First-principles data

Q: What does r2SCAN+U give for MnHfF<sub>6</sub> in Pmn2<sub>1</sub>?
A: The theoretical density is 6.48 g/cm^3 and the decomposition energy (negative if stable) is 3 meV per atom.
In experiments on MnHfF6 (Fm-3m), the density is 4.25 g/cm³ (X-ray density, X-ray powder diffraction).